Relaxed structures from a DFT study of interstitial O near the interface of amorphous ZrO2 on amorphous Al2O3

They can include metastable forms and reference structures, such as a clean host or a free molecule. Learned potentials proposed many of the starting structures, and made any amorphous part.

A periodic cell (Al52O159Zr40), relaxed in r2SCAN:
251
Lattice="11 0 0 0 11 0 0 0 23.5601" pbc="T T T"
O 0.724 4.507 0.104
Zr 0.025 6.533 0.184
Zr 1.127 9.476 0.291
Zr 4.616 2.24 0.436
O 2.321 0.146 0.478
O 9.611 3.08 0.505
O 3.855 5.352 0.477
O 6.975 7.17 0.507
Zr 8.1 1.8 0.794
O 9.879 8.15 0.999
Zr 7.93 8.846 1.027
Zr 4.412 9.995 1.015
O 1.374 7.643 1.43
O 4.325 7.724 1.417
O 8.506 10.914 1.368
O 0.854 1.926 1.623
O 7.452 4.915 1.575
O 6.22 9.759 1.754
Zr 5.398 5.72 1.908
O 4.297 1.018 1.989
O 4.989 3.621 2.035
O 10.202 5.737 2.074
Zr 10.999 3.78 2.17
O 0.563 9.961 2.23
O 6.919 1.615 2.549
O 3.159 9.803 2.617
Zr 2.001 0.584 2.755
Zr 10.649 8.182 2.917
O 1.643 4.301 3.046
O 8.479 8.959 3.091
Zr 2.975 7.845 3.206
O 6.699 6.683 3.331
Zr 7.392 10.777 3.348
Zr 8.334 5.324 3.377
O 3.952 6.066 3.364
Zr 5.143 2.309 3.616
O 9.52 3.559 3.614
O 1.218 7.038 3.916
O 3.235 1.573 4.109
O 6.978 3.934 4.216
O 8.97 0.657 4.29
O 9.468 6.951 4.314
O 0.928 0.722 4.471
O 6.105 9.63 4.463
Zr 2.708 4.885 4.615
O 4.428 3.835 4.743
O 10.988 9.04 4.819
Zr 7.477 7.945 4.875
Zr 8.335 2.49 5.07
O 3.46 8.382 5.055
O 6.412 1.514 5.166
O 1.721 3.372 5.636
Zr 10.36 10.801 5.58
O 7.548 6.004 5.707
Zr 0.09 7.116 5.725
O 8.588 9.442 5.785
Zr 2.281 1.388 5.995
Zr 5.896 4.694 5.999
O 1.694 5.88 6.149
Zr 4.764 9.437 6.12
O 4.116 0.398 6.28
O 10.028 1.982 6.294
O 4.241 5.882 6.404
O 10.195 5.411 6.46
O 6.408 8.28 6.59
O 7.75 3.518 6.731
O 1.227 10.869 6.821
O 4.884 3.24 7.223
Zr 0.715 4.153 7.256
Zr 5.729 1.366 7.44
O 1.396 8.208 7.416
O 7.736 0.805 7.567
Zr 8.443 5.358 7.638
O 9.855 10.537 7.624
Zr 3.054 6.793 7.717
O 10.946 7.929 7.67
Zr 7.806 9.506 7.683
O 1.611 2.366 7.925
O 3.801 8.678 7.932
O 5.816 10.305 7.942
O 6.404 5.287 8.005
O 8.624 7.513 8.03
Zr 9.448 1.631 8.257
O 10.008 3.751 8.444
Zr 0.612 9.928 8.543
O 1.594 5.469 8.552
O 3.964 0.977 8.858
Zr 5.113 4.163 9.072
O 6.173 2.366 9.254
O 4.141 6.053 9.441
O 10.995 0.782 9.532
Zr 4.301 10.031 9.52
O 8.626 5.569 9.67
O 8.501 9.568 9.663
Zr 2.271 1.782 9.788
O 3.219 3.665 9.81
O 2.19 10.417 9.839
Zr 9.441 7.519 9.968
O 5.834 8.49 10.149
O 8.91 2.195 10.157
O 0.086 8.754 10.169
O 2.335 7.424 10.34
Zr 2.111 5.365 10.534
O 0.82 3.725 10.659
Zr 9.629 4.062 10.652
O 5.789 10.949 10.694
O 5.646 4.035 11.099
O 10.693 6.094 11.111
Zr 4.516 7.288 11.105
Zr 5.695 1.879 11.177
Zr 7.269 9.673 11.239
Zr 10.163 0.846 11.485
O 3.752 1.628 11.455
O 3.731 9.136 11.476
O 8.42 7.875 11.625
Zr 1.6 8.983 11.611
O 1.315 1.438 11.757
O 8.164 0.425 11.996
O 8.279 4.471 12.209
O 3.282 5.907 12.22
O 6.185 6.568 12.247
O 10.198 2.709 12.309
Al 6.549 4.835 12.321
O 10.95 10.136 12.345
Al 0.905 3.165 12.377
Al 2.77 1.232 12.904
Al 10.8 6.301 12.885
O 6.478 2.166 13.023
O 1.169 7.469 13.054
O 0.705 4.79 13.215
Al 7.557 7.373 13.155
O 6.975 9.127 13.219
O 2.134 10.478 13.412
O 2.249 2.905 13.549
Al 8.114 1.376 13.585
O 9.13 6.359 13.716
O 4.276 0.642 13.821
Al 2.768 6.597 13.814
O 9.8 0.742 13.913
O 6.636 4.641 14.088
O 3.585 8.196 14.142
Al 0.327 10.696 14.081
Al 8.426 4.579 14.164
Al 3.603 10.022 14.434
Al 5.621 1.543 14.45
O 8.663 2.85 14.512
O 4.39 5.865 14.679
O 7.028 0.49 14.784
Al 1.543 4.094 14.839
O 6.781 7.324 14.931
Al 6.865 9.718 14.882
O 0.871 1.215 15.071
Al 10.241 2.139 15.11
Al 4.924 7.533 15.192
Al 5.405 4.617 15.33
O 1.959 5.837 15.261
O 10.836 9.657 15.42
O 10.852 3.85 15.503
O 5.191 9.504 15.472
O 5.212 2.816 15.613
O 8.244 9.183 15.848
O 8.441 5.228 15.982
O 3.082 10.815 15.956
Al 8.222 7.309 16.082
Al 2.194 1.347 16.221
O 2.397 3.199 16.171
O 9.994 7.087 16.396
O 9.684 1.237 16.533
Al 9.341 10.435 16.546
Al 10.255 5.198 16.621
Al 0.061 8.462 16.697
O 4.307 7.354 16.852
Al 2.271 6.26 16.995
O 5.853 4.901 17.076
Al 4.345 10.3 17.182
O 1.632 7.928 17.345
Al 5.508 2.397 17.371
O 5.31 0.719 17.518
Al 7.641 4.681 17.517
O 7.249 2.861 17.568
O 0.718 5.525 17.564
O 7.364 7.149 17.666
O 8.024 0.004 17.79
Al 8.532 1.678 17.753
O 10.341 9.69 17.831
O 2.454 1.546 17.933
Al 2.509 3.389 17.963
Al 5.617 7.611 17.984
O 9.571 4.377 18.113
O 3.175 5.177 18.087
O 5.527 9.329 18.199
O 2.969 10.076 18.395
O 4.375 3.154 18.585
Al 4.881 4.972 18.629
Al 2.126 8.664 18.878
Al 6.865 10.267 18.851
O 1.135 3.552 19.133
Al 0.126 5.064 19.234
O 9.156 2.05 19.33
O 7.61 5.132 19.267
O 5.306 6.576 19.343
Al 2.65 0.513 19.439
Al 8.029 6.979 19.43
Al 10.666 10.37 19.433
O 9.757 6.856 19.649
O 7.672 8.873 19.643
O 0.825 0.629 19.735
Al 8.795 3.832 19.772
O 0.679 8.988 19.856
O 1.104 6.224 20.236
O 3.036 7.911 20.163
O 6.677 0.426 20.256
Al 0.942 2.306 20.372
O 5.31 4.419 20.426
O 2.7 2.004 20.472
Al 3.933 3.211 20.573
Al 0.005 7.559 20.623
O 9.421 10.769 20.588
Al 8.245 1.266 20.697
O 10.229 4.235 20.739
O 3.715 10.649 20.755
O 7.791 3.016 21.013
Al 2.687 6.307 21.014
Al 5.771 6.06 21.109
O 7.28 6.991 21.136
O 2.954 4.534 21.348
Al 7.229 8.725 21.339
Al 3.957 8.906 21.335
Al 5.253 0.3 21.431
O 5.025 2.215 21.581
O 5.644 9.379 21.653
Al 6.345 3.443 21.813
O 4.383 6.938 21.877
O 0.41 2.401 22.082
O 0.089 8.079 22.328
Al 9.461 10.62 22.344
O 8.414 1.017 22.476
Al 10.327 3.851 22.545
O 6.424 5.056 22.516
O 8.331 9.285 22.588
O 2.025 6.398 22.74
O 9.395 5.497 22.93
O 3.148 8.884 23.023
O 0.017 10.948 23.048
Al 2.495 4.544 23.12
O 5.101 0.349 23.219
O 2.747 2.774 23.429
Al 1.258 1.534 23.452
O 6.543 2.715 23.487
Al 7.731 5.669 23.513
Al 3.536 7.076 23.497

A periodic cell (Al52O159Zr40), relaxed in r2SCAN:
251
Lattice="11 0 0 0 11 0 0 0 23.5601" pbc="T T T"
O 0.72 4.513 0.106
Zr 0.025 6.545 0.187
Zr 1.127 9.478 0.307
Zr 4.626 2.239 0.429
O 2.326 0.147 0.495
O 9.61 3.087 0.512
O 3.846 5.367 0.494
O 6.971 7.187 0.513
Zr 8.112 1.782 0.794
O 9.894 8.174 1.002
Zr 7.932 8.876 1.034
Zr 4.429 9.996 1.037
O 1.392 7.639 1.429
O 4.328 7.742 1.429
O 8.539 10.908 1.36
O 0.853 1.931 1.624
O 7.454 4.944 1.585
O 6.237 9.791 1.776
Zr 5.41 5.742 1.899
O 4.301 1.026 1.984
O 5.003 3.626 2.027
O 10.203 5.76 2.083
Zr 10.997 3.786 2.155
O 0.593 9.959 2.25
O 6.925 1.59 2.531
Zr 2.029 0.597 2.749
O 3.192 9.814 2.662
Zr 10.641 8.178 2.93
O 1.661 4.305 3.001
O 8.473 8.967 3.088
Zr 2.98 7.868 3.249
O 6.683 6.694 3.35
Zr 8.348 5.346 3.389
O 3.958 6.089 3.368
Zr 7.419 10.784 3.426
Zr 5.187 2.312 3.598
O 9.544 3.598 3.626
O 1.202 7.08 3.925
O 3.28 1.575 4.107
O 9.063 0.722 4.199
O 6.987 3.919 4.199
O 9.451 6.989 4.321
O 0.972 0.74 4.467
O 6.065 9.589 4.451
Zr 2.734 4.856 4.563
O 4.457 3.833 4.728
O 10.961 9.052 4.836
Zr 7.494 7.95 4.86
Zr 8.367 2.502 5.047
O 6.508 1.437 5.112
O 3.436 8.361 5.139
Zr 10.39 10.838 5.542
O 1.752 3.352 5.611
O 7.596 5.99 5.664
O 8.511 9.613 5.68
Zr 0.145 7.163 5.78
Zr 2.341 1.385 5.987
Zr 5.909 4.739 5.969
O 1.729 5.875 6.061
Zr 4.796 9.45 6.135
O 4.183 0.422 6.283
O 10.058 1.958 6.289
O 4.257 5.913 6.403
O 10.263 5.425 6.458
O 6.469 8.285 6.613
O 7.79 3.522 6.71
O 1.321 10.835 6.781
O 4.957 3.255 7.188
Zr 0.758 4.14 7.213
O 1.062 8.03 7.389
Zr 5.781 1.383 7.475
O 7.804 0.787 7.617
Zr 8.5 5.35 7.595
Zr 2.966 6.883 7.592
Zr 7.854 9.559 7.63
O 9.952 10.433 7.593
O 1.608 2.338 7.912
O 6.445 5.346 7.935
O 8.927 7.544 7.876
O 3.736 8.754 7.939
O 5.846 10.313 7.937
Zr 9.543 1.613 8.262
O 10.039 3.751 8.422
O 1.741 5.396 8.447
Zr 0.755 9.823 8.448
O 3.997 0.997 8.882
Zr 5.166 4.234 9.021
O 6.205 2.411 9.246
O 4.157 6.084 9.423
O 0.019 0.758 9.526
Zr 4.314 10.053 9.53
O 8.527 5.577 9.63
O 8.442 9.515 9.622
O 3.309 3.618 9.722
Zr 2.248 1.789 9.799
O 2.191 10.42 9.828
Zr 9.374 7.553 9.931
O 8.941 2.214 10.125
O 0.059 8.718 10.069
O 0.05 5.972 10.189
O 5.802 8.524 10.153
O 2.361 7.436 10.344
Zr 2.242 5.318 10.439
Zr 9.624 4.087 10.606
O 0.957 3.677 10.675
O 5.783 10.998 10.709
Zr 5.605 1.937 11.14
O 5.624 4.079 11.076
Zr 4.498 7.318 11.1
Zr 7.254 9.707 11.246
O 10.259 6.155 11.411
Zr 10.184 0.858 11.466
O 3.681 1.643 11.473
O 3.707 9.173 11.487
O 8.343 7.925 11.625
Zr 1.588 8.982 11.573
O 1.275 1.408 11.804
O 8.197 0.417 11.977
O 8.245 4.472 12.209
O 3.273 5.889 12.204
O 10.193 2.756 12.255
Al 6.529 4.855 12.31
O 6.148 6.583 12.257
O 10.934 10.102 12.314
Al 0.904 3.176 12.387
Al 2.732 1.218 12.934
O 6.451 2.14 12.974
Al 10.812 6.331 13.133
Al 7.508 7.406 13.149
O 1.173 7.466 13.059
O 0.677 4.795 13.247
O 6.91 9.154 13.223
O 2.112 10.456 13.421
Al 8.108 1.377 13.551
O 2.233 2.908 13.567
O 4.249 0.638 13.83
O 9.095 6.388 13.771
Al 2.79 6.575 13.807
O 9.818 0.762 13.874
O 6.603 4.626 14.079
Al 8.389 4.564 14.144
O 3.589 8.184 14.136
Al 0.315 10.681 14.061
Al 5.609 1.542 14.424
Al 3.587 10.011 14.438
O 8.656 2.843 14.488
O 4.371 5.854 14.685
O 7.025 0.502 14.767
Al 1.537 4.08 14.86
O 6.758 7.317 14.925
Al 6.843 9.734 14.887
O 0.864 1.201 15.079
Al 10.233 2.129 15.102
Al 4.916 7.528 15.196
Al 5.386 4.604 15.331
O 1.94 5.838 15.257
O 10.815 9.641 15.403
O 10.845 3.833 15.518
O 5.176 9.507 15.486
O 5.202 2.804 15.603
O 8.229 9.174 15.832
O 8.429 5.21 15.979
O 3.064 10.798 15.963
Al 8.214 7.29 16.059
Al 2.184 1.332 16.232
O 2.395 3.19 16.184
O 9.994 7.075 16.379
O 9.656 1.222 16.512
Al 9.324 10.421 16.541
Al 10.242 5.18 16.631
Al 0.054 8.458 16.693
O 4.301 7.347 16.855
Al 2.26 6.254 16.999
O 5.839 4.892 17.073
Al 4.338 10.291 17.184
O 1.625 7.924 17.343
Al 5.495 2.389 17.366
O 5.298 0.712 17.521
Al 7.625 4.672 17.514
O 7.238 2.852 17.56
O 0.708 5.518 17.567
Al 8.516 1.665 17.746
O 7.363 7.139 17.655
O 10.337 9.69 17.822
O 8.011 10.989 17.786
O 2.449 1.538 17.942
Al 2.508 3.381 17.974
Al 5.616 7.604 17.984
O 9.563 4.367 18.116
O 3.168 5.173 18.089
O 5.521 9.321 18.202
O 2.965 10.068 18.402
O 4.372 3.151 18.588
Al 4.875 4.968 18.634
Al 2.122 8.656 18.88
Al 6.859 10.255 18.857
O 1.13 3.548 19.14
Al 0.12 5.059 19.24
O 9.146 2.039 19.32
O 7.601 5.123 19.262
O 5.304 6.572 19.345
Al 2.65 0.506 19.448
Al 8.023 6.968 19.427
Al 10.665 10.366 19.429
O 9.753 6.845 19.645
O 7.668 8.859 19.643
O 0.825 0.623 19.743
Al 8.788 3.823 19.768
O 0.67 8.979 19.848
O 1.1 6.219 20.239
O 3.03 7.908 20.17
O 6.675 0.419 20.257
Al 0.943 2.301 20.38
O 5.306 4.419 20.434
O 2.7 2.001 20.477
Al 3.932 3.21 20.586
Al 10.997 7.554 20.623
O 9.419 10.761 20.582
Al 8.243 1.259 20.694
O 10.218 4.231 20.74
O 3.714 10.645 20.762
O 7.786 3.009 21.007
Al 2.682 6.307 21.023
Al 5.762 6.06 21.12
O 7.278 6.981 21.139
Al 7.23 8.716 21.343
Al 3.954 8.901 21.345
Al 5.254 0.292 21.435
O 2.953 4.534 21.358
O 5.026 2.213 21.59
O 5.645 9.372 21.651
Al 6.349 3.443 21.82
O 4.376 6.94 21.89
O 0.412 2.406 22.088
O 0.083 8.079 22.324
Al 9.47 10.614 22.341
O 8.424 1.014 22.47
Al 10.323 3.856 22.548
O 6.418 5.056 22.528
O 8.334 9.283 22.585
O 2.019 6.4 22.742
O 9.394 5.504 22.935
O 3.145 8.89 23.032
O 0.028 10.949 23.043
Al 2.495 4.549 23.132
O 5.106 0.342 23.222
O 2.751 2.777 23.435
Al 1.26 1.534 23.456
O 6.556 2.709 23.487
Al 7.73 5.686 23.516
Al 3.518 7.09 23.516

A periodic cell (Al52O159Zr40, charge -1, net moment 1 μB), relaxed in r2SCAN:
251
Lattice="11 0 0 0 11 0 0 0 23.5601" pbc="T T T"
O 0.7 4.505 0.121
Al 3.297 7.121 0.053
Zr 0.019 6.551 0.159
Zr 4.608 2.247 0.424
Zr 1.097 9.466 0.358
O 2.295 0.149 0.541
O 9.598 3.096 0.505
O 3.732 5.392 0.518
O 7.083 7.227 0.496
Zr 8.107 1.798 0.799
O 10.065 8.273 1.025
Zr 8.016 8.896 1.041
Zr 4.45 9.978 1.015
O 1.644 7.549 1.266
O 4.372 7.751 1.394
O 8.575 10.939 1.38
O 7.437 4.949 1.593
O 0.834 1.94 1.652
O 6.289 9.798 1.713
Zr 5.353 5.76 1.871
O 4.319 1.045 1.979
O 4.978 3.647 2
O 10.219 5.851 2.091
Zr 10.986 3.808 2.166
O 0.708 9.833 2.34
O 6.923 1.614 2.537
O 3.279 9.839 2.658
Zr 2.042 0.581 2.764
O 1.616 4.327 3.039
Zr 10.602 8.074 3.037
O 8.492 8.952 3.096
Zr 2.967 7.886 3.206
O 3.931 6.095 3.344
O 6.649 6.704 3.33
Zr 8.273 5.343 3.425
Zr 7.387 10.789 3.389
Zr 5.153 2.34 3.591
O 9.499 3.603 3.608
O 1.226 7.076 3.928
O 3.261 1.573 4.107
O 9.007 0.699 4.23
O 6.936 3.916 4.208
O 9.405 6.958 4.379
O 6.066 9.623 4.418
O 0.95 0.731 4.468
Zr 2.681 4.929 4.604
O 4.397 3.854 4.71
Zr 7.447 7.953 4.87
O 10.933 9.026 4.896
O 6.445 1.461 5.114
Zr 8.329 2.491 5.052
O 3.458 8.391 5.064
Zr 10.369 10.845 5.549
O 1.725 3.381 5.62
O 7.506 5.976 5.68
O 8.503 9.543 5.733
Zr 2.297 1.4 6.003
Zr 5.828 4.72 5.991
Zr 0.126 7.227 5.982
O 1.664 5.871 6.146
Zr 4.749 9.453 6.112
O 4.133 0.421 6.278
O 10.023 2 6.266
O 4.196 5.902 6.37
O 10.178 5.452 6.511
O 6.38 8.302 6.559
O 7.706 3.5 6.716
O 1.237 10.891 6.819
O 4.848 3.229 7.199
Zr 0.705 4.156 7.232
O 1.484 8.189 7.269
Zr 5.752 1.382 7.433
O 7.764 0.834 7.567
Zr 8.406 5.286 7.611
O 9.881 10.534 7.575
Zr 2.998 6.86 7.693
Zr 7.791 9.554 7.654
O 1.595 2.372 7.911
O 10.327 7.901 7.854
O 5.843 10.34 7.931
O 6.358 5.269 7.99
O 3.907 8.677 7.968
O 8.288 7.475 8.061
Zr 9.509 1.604 8.253
O 10.002 3.719 8.421
Zr 0.609 9.73 8.429
O 1.583 5.456 8.539
O 3.955 0.967 8.848
Zr 5.059 4.154 9.06
O 6.155 2.375 9.242
O 4.125 6.035 9.446
O 0.017 0.744 9.518
Zr 4.308 10.021 9.52
O 8.639 5.546 9.629
O 8.519 9.584 9.63
Zr 2.238 1.708 9.749
O 3.188 3.631 9.811
O 2.18 10.35 9.777
Zr 9.443 7.513 9.898
O 8.917 2.17 10.131
O 5.847 8.491 10.16
O 0.085 8.747 10.184
O 2.331 7.419 10.295
Zr 2.106 5.354 10.508
Zr 9.628 4.042 10.63
O 0.793 3.725 10.651
O 5.814 10.953 10.68
O 5.626 4.034 11.09
O 10.683 6.088 11.081
Zr 4.521 7.272 11.079
Zr 5.669 1.875 11.16
Zr 7.296 9.666 11.217
Zr 10.181 0.814 11.441
O 3.735 1.582 11.435
O 3.728 9.123 11.466
O 8.434 7.877 11.599
Zr 1.598 8.982 11.578
O 1.309 1.424 11.741
O 8.191 0.407 11.99
O 8.277 4.459 12.188
O 3.273 5.919 12.209
O 6.192 6.562 12.232
O 10.187 2.674 12.294
Al 6.549 4.829 12.3
O 10.951 10.128 12.35
Al 0.888 3.152 12.359
Al 2.762 1.224 12.893
Al 10.796 6.297 12.85
O 6.482 2.156 12.997
O 1.167 7.461 13.034
Al 7.568 7.375 13.127
O 0.684 4.778 13.203
O 6.983 9.124 13.208
O 2.135 10.483 13.407
O 2.237 2.899 13.532
Al 8.129 1.37 13.561
O 9.13 6.35 13.695
O 4.273 0.652 13.821
Al 2.761 6.61 13.798
O 9.791 0.723 13.947
O 6.638 4.641 14.07
Al 8.429 4.576 14.141
O 3.577 8.203 14.149
Al 0.324 10.693 14.077
Al 5.629 1.549 14.435
Al 3.6 10.027 14.426
O 8.665 2.849 14.499
O 4.394 5.876 14.676
O 7.032 0.494 14.77
Al 1.536 4.09 14.822
O 6.784 7.324 14.924
Al 6.871 9.721 14.865
O 0.87 1.213 15.075
Al 10.235 2.13 15.111
O 1.961 5.832 15.243
Al 4.927 7.542 15.188
Al 5.413 4.63 15.316
O 10.843 9.651 15.42
O 10.85 3.841 15.497
O 5.197 9.509 15.464
O 5.216 2.832 15.59
O 8.245 9.188 15.842
O 3.077 10.808 15.949
O 8.44 5.225 15.973
Al 8.213 7.316 16.084
Al 2.2 1.345 16.215
O 2.4 3.199 16.161
O 9.987 7.086 16.396
O 9.684 1.241 16.547
Al 9.346 10.438 16.534
Al 10.252 5.194 16.605
Al 0.06 8.457 16.695
O 4.314 7.368 16.853
Al 2.271 6.253 16.98
O 5.856 4.902 17.07
Al 4.354 10.305 17.169
Al 5.503 2.415 17.349
O 1.631 7.919 17.337
O 5.291 0.741 17.475
O 7.248 2.858 17.546
Al 7.645 4.669 17.503
O 0.724 5.505 17.537
O 7.356 7.165 17.671
Al 8.519 1.67 17.756
O 10.339 9.691 17.825
O 8.023 10.994 17.798
O 2.468 1.549 17.928
Al 2.516 3.392 17.953
Al 5.612 7.628 17.995
O 9.579 4.377 18.108
O 3.187 5.178 18.072
O 5.54 9.349 18.201
O 2.973 10.073 18.381
O 4.391 3.165 18.593
Al 4.895 4.985 18.635
Al 2.134 8.658 18.869
Al 6.891 10.246 18.88
O 1.145 3.542 19.13
Al 0.135 5.05 19.21
O 7.604 5.123 19.246
O 9.128 2.066 19.332
Al 2.664 0.505 19.433
O 5.301 6.59 19.357
Al 8.006 6.964 19.443
Al 10.676 10.373 19.424
O 9.736 6.855 19.648
O 0.837 0.631 19.73
O 7.667 8.854 19.682
Al 8.797 3.846 19.774
O 0.682 8.987 19.84
O 1.118 6.237 20.159
O 3.045 7.914 20.151
O 6.679 0.427 20.261
Al 0.966 2.302 20.38
O 5.322 4.439 20.447
O 2.719 1.994 20.468
Al 3.949 3.209 20.563
Al 0.005 7.55 20.595
O 9.43 10.789 20.57
Al 8.237 1.284 20.706
O 10.238 4.248 20.734
O 3.725 10.632 20.745
O 7.804 3.047 21.042
Al 2.685 6.305 20.992
Al 5.71 6.085 21.17
O 7.254 6.963 21.156
O 2.956 4.521 21.328
Al 5.249 0.291 21.43
Al 7.229 8.698 21.384
Al 3.947 8.879 21.369
O 5.041 2.22 21.571
O 5.644 9.365 21.681
Al 6.344 3.465 21.832
O 4.312 6.949 21.927
O 0.409 2.404 22.084
O 0.049 8.066 22.296
Al 9.485 10.632 22.324
O 8.42 1.016 22.474
Al 10.318 3.854 22.543
O 6.365 5.073 22.585
O 1.938 6.352 22.646
O 8.371 9.29 22.582
O 9.388 5.497 22.932
O 3.096 8.918 23.025
Al 2.463 4.54 23.1
O 0.024 10.959 23.062
O 5.075 0.354 23.208
O 2.73 2.769 23.42
Al 1.238 1.531 23.48
O 6.546 2.707 23.486
Al 7.73 5.68 23.531
